Computed values

We ran rev-vdW-DF2 on CO2 adsorbed on the mixed nickel/silicon-terminated (111) face of NiSi already covered with 8.6 CO species per square nanometer (1.16 nm² surface supercell) (remark: the layer rearranges into a higher form than its reference, and a lower one may exist) and found that its shortest O–Si bond length between adsorbate and surface is 1.70 Å, its shortest C–Si bond length between adsorbate and surface is 2.00 Å and its largest O-C bond length inside the adsorbate is 1.38 Å.